DFT results

compound & symmetry & case & functional & remark & step dipole per period along the edge (positive values lower the work function) [D] \\
\hline
cobalt (Co) & Fm$\bar{3}$m & ledge along [011] on the (100)-oriented surface, non-reconstructed (11 $\bar{1}$ 1) vicinal slab, 1 ML step height, 13.5 Å terrace width & LDA on rescaled PBEsol geometries & such dipoles came out smaller than the few measured ones & 0.072 \\